compound & symmetry & method & remark & result \\
\hline
magnesium silver molybdenum selenide MgAg$_2$MoSe$_4$ & I-4 & HSE12s & not the ground state & lowest zone-center optical phonon frequency (negative if imaginary) 31.55 1/cm \\
lutetium orthotantalate & I4$_1$/amd & MACE-MPA-0+D3(BJ) (machine-learned potential) & - & E$_f$ -3.36 eV/atom \\